Simulation summary

At the PBEsol level, Co4 Sb2 Sc1 (P42/mnm) shows a shear sound speed (polycrystalline) of 2.449 km s⁻¹ and an elastic Debye temperature θ_D of 333.3 K. At the PBEsol level, Cd3 Li1 O4 Rb1 (Cm) shows a shear sound speed (polycrystalline) of 2.102 km s⁻¹ and an elastic Debye temperature θ_D of 283.1 K.